Compound  Space group  Case  Functional  Remark  Total reaction energy per atom removed [eV]
fluorinated β-Ga2O3(010), with 11.6 F per nm²  -  reaction Ga* + 3 F* + CH4(g) → Ga vacancy + GaF2(CH3)(g) + HF(g) at a top Ga atom (originally bonded to 3 F and 2 O), 1.37 nm² cell  r2SCAN+rVV10  this method missed its lab check on which materials etch; the surface is metastable, as it has a lower form  5.53
amorphous HfF4 (a-HfF4)  -  reaction Hf* + 4 F* + SiH4(g) → Hf vacancy + HfHF3(g) + SiH3F(g) at a top Hf atom (originally bonded to 6 F), 1.39 nm² cell  rev-vdW-DF2//r2SCAN+rVV10  r2SCAN+rVV10 missed its lab check on which materials etch; one site of one small amorphous model  3.21
bulk crystalline AlF3  R-3c  etch reaction AlF3(s) + CH3SH(g) → AlF2(SCH3)(g) + HF(g)  HSE06-D3(BJ)//r2SCAN+rVV10  only r2SCAN+rVV10 has a lab check's verdict  3.77
HfF4 (100) surface  -  reaction Hf* + 4 F* + 2 HI(g) → Hf vacancy + HfF2I2(g) + 2 HF(g) at a top Hf atom (originally bonded to 6 F), 1.52 nm² cell  HSE06-D3(BJ)//r2SCAN+rVV10  r2SCAN+rVV10 missed its lab check on which materials etch  3.67
a-HfO2 surface, F surface density 6.7 nm⁻²  -  reaction Hf* + 4 F* + 2 Sn(acac)2(g) → Hf vacancy + HfF2(acac)2(g) + 2 SnF(acac)(g) at a top Hf atom (originally bonded to 5 F and 1 O), 1.19 nm² cell  RPBE//r2SCAN+rVV10  r2SCAN+rVV10 missed its lab check on which materials etch; one patch of a glass that a learned potential made; the surface is metastable, as it has a lower form  0.57
α-Al2O3(0001) slab with a fluorinated surface holding 10.2 F per nm²  -  reaction Al* + 3 F* + C2H6(g) → Al vacancy + AlF2(C2H5)(g) + HF(g) at a top Al atom (originally bonded to 3 F and 3 O), in a rebuilt form of the surface, 1.37 nm² cell  r2SCAN+rVV10  this method missed its lab check on which materials etch; the starting site has a lower form; the surface has many rebuilt forms, and lower ones may exist  6.60
bulk crystalline SnF4  I4/mmm  etch reaction SnF4(s) + pyridine(g) → SnF4(py)(g) (py = pyridine)  HSE06-D3(BJ)//r2SCAN+rVV10  only r2SCAN+rVV10 has a lab check's verdict  0.41
bulk LaF3  P-3c1  etch reaction LaF3(s) + pyridine(g) → LaF3(py)(g) (py = pyridine)  ωB97M-V//r2SCAN+rVV10  only r2SCAN+rVV10 has a lab check's verdict  3.63
bulk crystalline CuCl2  C2/m  etch reaction CuCl2(s) + 2 HBr(g) → CuBr2(g) + 2 HCl(g)  rev-vdW-DF2//r2SCAN+rVV10  only r2SCAN+rVV10 has a lab check's verdict; its electronic state is in doubt  1.11
Co(0001) + adatom  -  reaction Co* + 2 PF3(g) → Co(PF3)2(g) at the added Co atom (originally bonded to 3 Co), 1.31 nm² cell  rev-vdW-DF2//r2SCAN+rVV10  not checked against measurements  1.04
ZnF2(110)  -  reaction Zn* + 2 F* + CH3OH(g) → Zn vacancy + ZnF(OCH3)(g) + HF(g) at a top Zn atom (originally bonded to 5 F), 1.65 nm² cell  HSE06-D3(BJ)//r2SCAN+rVV10  r2SCAN+rVV10 missed its lab check on which materials etch  3.95
β-ZrF4 (-111) facet  -  reaction Zr* + 4 F* + 4 Al(CH3)3(g) → Zr vacancy + Zr(CH3)4(g) + 4 AlF(CH3)2(g) at a top Zr atom (originally bonded to 6 F), 1.80 nm² cell  rev-vdW-DF2//r2SCAN+rVV10  r2SCAN+rVV10 missed its lab check on which materials etch  3.43
MgCl2 (10-14) surface  -  reaction Mg* + 2 Cl* + 2 PMe3(g) → Mg vacancy + MgCl2(PMe3)2(g) at a top Mg atom (originally bonded to 5 Cl), 1.56 nm² cell  rev-vdW-DF2//r2SCAN+rVV10  not checked against measurements  1.14
fluorinated wz-ZnO(10-10), 11.9 F nm⁻²  -  reaction Zn* + 2 F* + 2 CH4(g) → Zn vacancy + Zn(CH3)2(g) + 2 HF(g) at a top Zn atom (originally bonded to 4 F and 1 O), 1.34 nm² cell  RPBE//r2SCAN+rVV10  r2SCAN+rVV10 missed its lab check on which materials etch; the surface is metastable, as it has a lower form  3.10
F-covered monoclinic ZrO2(-111), 18.0 F atoms/nm²  -  reaction Zr* + 4 F* + 4 C2H6(g) → Zr vacancy + Zr(C2H5)4(g) + 4 HF(g) at a top Zr atom (originally bonded to already come out onto the surface, 6.4 Å from its site, and has 6 F), in a rebuilt form of the surface, 1.33 nm² cell  rev-vdW-DF2//r2SCAN+rVV10  r2SCAN+rVV10 missed its lab check on which materials etch; the surface has many rebuilt forms, and lower ones may exist; the surface is metastable, as it has a lower form  12.10
NiCl2 (10-14) surface  -  reaction Ni* + 2 Cl* + NH3(g) → Ni vacancy + NiCl2(NH3)(g) at a top Ni atom (originally bonded to 5 Cl), 1.44 nm² cell  RPBE//r2SCAN+rVV10  not checked against measurements  0.54
InF3 (01-12) surface  -  reaction In* + 3 F* + 2 HNMe2(g) → In vacancy + InF(NMe2)2(g) + 2 HF(g) at a top In atom (originally bonded to 6 F), 1.17 nm² cell  r2SCAN+rVV10  this method missed its lab check on which materials etch  6.04
bulk crystalline ScF3  Pm-3m  etch reaction ScF3(s) + CH4(g) → ScF2(CH3)(g) + HF(g)  rev-vdW-DF2//r2SCAN+rVV10  only r2SCAN+rVV10 has a lab check's verdict  5.89
CaF2 (111) surface  -  reaction Ca* + 2 F* + Hacac(g) → Ca vacancy + CaF(acac)(g) + HF(g) at a top Ca atom (originally bonded to 7 F), 1.52 nm² cell  r2SCAN+rVV10  this method missed its lab check on which materials etch  5.94
bulk crystalline In2O3  Ia-3  etch reaction 1/2 In2O3(s) + 3 H(Me2amd)(g) → In(Me2amd)3(g) + 1.5 H2O(g) (Me2amd = N,N'-dimethylacetamidinate)  rev-vdW-DF2//r2SCAN+rVV10  only r2SCAN+rVV10 has a lab check's verdict  0.94
Rh(111) + adatom  -  reaction Rh* + Hhfac(g) → Rh(hfac)(g) + 0.5 H2(g) at the added Rh atom (originally bonded to 3 Rh), 1.55 nm² cell  rev-vdW-DF2//r2SCAN+rVV10  not checked against measurements; a structure isn't fully relaxed; another spin state is close in energy; its electronic state is in doubt; r2SCAN+rVV10's magnetism here may be an artefact  2.23
clean Cr2O3(01-12) slab  -  reaction Cr* + 3 Hhfac(g) → Cr vacancy holding 3 H + Cr(hfac)3(g) at a top Cr atom (originally bonded to 5 O), 1.32 nm² cell  rev-vdW-DF2//r2SCAN+rVV10  r2SCAN+rVV10 missed its lab check on which materials etch  -2.21
bulk Cu  Fm-3m  etch reaction Cu(s) + 2 HCl(g) + N2H4(g) → CuCl2(N2H4)(g) + H2(g)  rev-vdW-DF2//r2SCAN+rVV10  only r2SCAN+rVV10 has a lab check's verdict  0.09
AgCl (100) surface  -  reaction Ag* + Cl* + CH4(g) → Ag vacancy + Ag(CH3)(g) + HCl(g) at a top Ag atom (originally bonded to 4 Cl), 1.81 nm² cell  rev-vdW-DF2//r2SCAN+rVV10  r2SCAN+rVV10 missed its lab check on which materials etch; the whole slab distorted, so it may not be the real surface  3.66
bulk crystalline GaF3  R-3c  etch reaction GaF3(s) + PMe3(g) → GaF3(PMe3)(g)  ωB97M-V//r2SCAN+rVV10  only r2SCAN+rVV10 has a lab check's verdict  1.06
bulk MgO  Fm-3m  etch reaction MgO(s) + 2 HCl(g) + NH3(g) → MgCl2(NH3)(g) + H2O(g)  RPBE//r2SCAN+rVV10  only r2SCAN+rVV10 has a lab check's verdict  -0.46
amorphous AlOF (a-AlOF)  -  reaction Al* + 3 F* + 2 CH4(g) → Al vacancy + AlF(CH3)2(g) + 2 HF(g) at a top Al atom (originally bonded to 4 F and 2 O), in a rebuilt form of the surface, 1.39 nm² cell  r2SCAN+rVV10  this method missed its lab check on which materials etch; one site of one small amorphous model  9.39